Calculated properties

Within DFT (r2SCAN), a Pt atom occupying an Al lattice site in ordered In₀.₅Al₀.₅P in P4̄m2, no. 115 is found to have a distance from the Pt atom to its nearest neighbour, P (charge +2) of 2.31 Å, a displacement of the Pt atom from the lattice site (charge +2) of 0.09 Å, a distance from the Pt atom to its nearest neighbour, P (charge 0) of 2.33 Å, a displacement of the Pt atom from the lattice site (charge 0) of 0.17 Å, a distance from the Pt atom to its nearest neighbour, P (charge -2) of 2.35 Å and a displacement of the Pt atom from the lattice site (charge -2) of 0.01 Å. A Pt atom occupying a Ga lattice site in ordered Ga₀.₇₅Al₀.₂₅P in P4̄3m, no. 215 (an ordered alloy) was studied in hybrid DFT (HSE06), where its distance from the Pt atom to its nearest neighbour, P (charge -3) equals 2.31 Å and its displacement of the Pt atom from the lattice site (charge -3) equals 0.01 Å.